formula  case  theory  unit-cell parameter a [Å]  z_max − z_min of the atomic positions [Å]
gallium(II) sulfide  two-dimensional crystal  PBEsol  3.568  4.610